Computed values

When an O atom (bonded to 2 In, 1 Ga and 1 Zn; to 1 In, 1 Ga and 1 Zn without the defect; 3.54 Å from the defect) at interstitial H (charge -1; as a hydroxyl; nearest metals Ga at 2.4 Å, In at 2.5 Å, In at 2.7 Å, In at 2.9 Å and In at 3.1 Å) in InGaZnO4 in the amorphous phase is calculated with LAK on r2SCAN geometries (remark: such values missed their lab check; a learned potential made the glass; metals trap two of the electrons, and in HSE06 such forms are almost never as stable as charge +1; includes a lasting rearrangement of the glass; the sign means little, as η is near 1), the quadrupole coupling C_Q of ¹⁷O is -2.94 MHz.